{"compound": "CaAlGaPo4", "space_group": "I222", "method": "DFT-r2SCAN", "remark": "without LO-TO splitting", "highest optical phonon frequency at Γ [cm^-1]": 289}
{"compound": "In2Ga2Al2Sb5As", "space_group": "P1", "method": "MACE-MPA-0 (machine-learned potential)", "Voigt–Reuss–Hill shear modulus [GPa]": 22.58, "Hill-averaged Young's modulus [GPa]": 58.46, "highest Gamma-point phonon wavenumber of the calculated cell [cm^-1]": 298.6, "mixing enthalpy with respect to Cc InGaAlAs3 and Cc InGaAlSb3 [meV per atom]": 9.500, "Poisson's ratio (Voigt–Reuss–Hill average)": 0.294, "Vickers hardness (empirical model) [GPa]": 3.410}
{"compound": "Mo-Cr-Mn compound Mo2CrMn3", "space_group": "R-3m", "system": "+1% (0001) biaxial strain, out-of-plane dimension fixed", "method": "MACE-MPA-0 (machine-learned potential)", "softest optical mode frequency at q = 0 (negative if unstable) [cm^-1]": 47.28}
{"compound": "PdTeSe4", "space_group": "C2/m", "method": "DFT-PBEsol", "electronic density of states near the Fermi level (within about 0.2 eV) [states/eV per atom]": 0.276}
{"compound": "Hg5S4Te", "space_group": "P3m1", "method": "DFT-PBEsol", "heat of formation [eV/atom]": -0.16}
{"compound": "Cs3WO3F3", "space_group": "R3", "method": "r2SCAN+D3(BJ)", "low-frequency dielectric constant": 8.1}
{"compound": "W-Pt compound WPt5", "space_group": "P-62m", "system": "P = 1.5 GPa", "method": "DFT-HSE06", "electronic density of states near the Fermi level (within about 0.2 eV) [states/eV per atom]": 0.795}
{"compound": "LaYCN2O2", "space_group": "P3m1", "system": "P = 15 GPa", "method": "DFT-r2SCAN", "V/N [Å3/atom]": 13.8}